amorphous InGaZnO4 generated with a cooling rate of 270 K/ps, O atom (bonded to 1 In and 3 Zn; to 1 In and 2 Zn without the defect; 2.36 Å from the defect) at an O vacancy (charge +2; the missing O was bonded to 3 In and 1 Zn; nearest metals In at 1.8 Å, Zn at 2.2 Å, In at 2.4 Å, In at 2.6 Å and Zn at 3.3 Å)
functional: HSE06 on r2SCAN geometries
remark: such values missed their lab check; a learned potential made the glass; includes a lasting rearrangement of the glass
¹⁷O quadrupole coupling constant (C_Q): 2.25 MHz

amorphous In-Ga-Zn oxide (In:Ga:Zn = 1:1:4), O atom (bonded to 1 Ga and 3 Zn; 3.73 Å from the defect) at interstitial H (charge +1; as a hydroxyl; nearest metals In at 2.5 Å, Zn at 2.5 Å, Zn at 2.5 Å, Zn at 2.7 Å and In at 2.8 Å)
functional: LAK on r2SCAN geometries
remark: such values missed their lab check; a learned potential made the glass; includes a lasting rearrangement of the glass
¹⁷O quadrupole coupling constant (C_Q): -2.42 MHz

In-Ga-Zn oxide (amorphous, 10:1:1 metal atomic ratio), O atom (bonded to 4 In; 2.64 Å from the defect) at interstitial H (charge -1; as a hydroxyl; nearest metals In at 2.5 Å, In at 2.6 Å, In at 2.8 Å, In at 2.8 Å and Zn at 3.4 Å)
functional: r2SCAN meta-GGA
remark: such values missed their lab check; a learned potential made the glass; it may ionize in a larger cell; metals trap two of the electrons, and in HSE06 such forms are almost never as stable as charge +1
¹⁷O quadrupole coupling constant (C_Q): 1.32 MHz
η (EFG): 0.70

In-Ga-Zn oxide (amorphous, 2:2:1 metal atomic ratio), O atom (bonded to 3 In and 1 Zn; 3.24 Å from the defect) at interstitial H (charge -1; as H on metal; nearest metals In at 1.9 Å, In at 2.0 Å, Zn at 2.5 Å, Ga at 2.7 Å and Zn at 3.1 Å)
functional: LAK on r2SCAN geometries
remark: such values missed their lab check; a learned potential made the glass; usually not the lowest form at this charge; includes a lasting rearrangement of the glass
¹⁷O quadrupole coupling constant (C_Q): -2.98 MHz

In-Ga-Zn oxide (amorphous, 2:1:1 metal atomic ratio), O atom (bonded to 3 In; 3.48 Å from the defect) at interstitial H (charge -1; as a hydroxyl; nearest metals Zn at 2.5 Å, Zn at 2.6 Å, In at 2.6 Å, In at 2.8 Å and Ga at 2.8 Å)
functional: HSE06 on r2SCAN geometries
remark: such values missed their lab check; a learned potential made the glass; metals trap two of the electrons, and in HSE06 such forms are almost never as stable as charge +1; includes a lasting rearrangement of the glass
¹⁷O quadrupole coupling constant (C_Q): 5.15 MHz

In-Ga-Zn oxide (amorphous, 2:1:2 metal atomic ratio), O atom (bonded to 1 In and 3 Zn; 3.96 Å from the defect) at interstitial H (charge +1; as a hydroxyl; nearest metals Zn at 2.4 Å, In at 2.5 Å, Ga at 2.5 Å, Ga at 2.5 Å and Zn at 2.6 Å)
functional: HSE06 on r2SCAN geometries
remark: such values missed their lab check; a learned potential made the glass
¹⁷O quadrupole coupling constant (C_Q): 1.55 MHz

amorphous In-Ga oxide (In:Ga = 1:5), O atom (neighbours Ga at 1.83 Å (which has 4 O), Ga at 1.90 Å (4 O), Ga at 2.05 Å (4 O); 2.29 Å from the defect) at an O vacancy holding one H (charge -1; as H on metal; the missing O was bonded to 3 Ga; nearest metals Ga at 1.8 Å, Ga at 1.9 Å, Ga at 2.2 Å, Ga at 3.3 Å and Ga at 3.9 Å)
functional: r2SCAN meta-GGA
remark: such values missed their lab check; a learned potential made the glass; metals trap two of the electrons, and in HSE06 such forms are almost never as stable as charge +1
¹⁷O quadrupole coupling constant (C_Q): 5.37 MHz
η (EFG): 0.75

a-Ga-Zn-O (cation ratio Ga:Zn = 5:1), O atom (bonded to 3 Ga; 2.81 Å from the defect) at interstitial H (charge -1; as H on metal; nearest metals Ga at 1.5 Å, Ga at 1.8 Å, Ga at 3.0 Å, Ga at 3.1 Å and Ga at 3.2 Å)
functional: HSE06 on r2SCAN geometries
remark: such values missed their lab check; a learned potential made the glass; usually not the lowest form at this charge
¹⁷O quadrupole coupling constant (C_Q): 4.83 MHz